Simulation summary

Formula & Functional & Remark & Barrier to cross the sheet from its most stable binding site [eV] \\
\hline
Sn single atom on defective free-standing 1H-WSe$_2$ monolayer with one missing W atom & RPBE on r2SCAN+rVV10 geometries & not checked against measurements; assumes that the spin changes freely; leaving the opening costs more & 1.88 \\
one Ir atom on a substrate-free GaSe single layer with an isolated Se vacancy in the uppermost Se plane & r2SCAN+rVV10 & not checked against measurements; assumes that the spin changes freely; leaving the opening costs more & 6.06 \\
one V atom on free-standing monolayer 1T-SnS2 with one S vacancy in the upper face & RPBE on r2SCAN+rVV10 geometries & not checked against measurements; assumes that the spin changes freely & 2.78 \\
In single atom on pristine 1T-phase PtSe$_2$ monolayer, free-standing & HSE06+rVV10 on r2SCAN+rVV10 geometries & not checked against measurements & 2.07 \\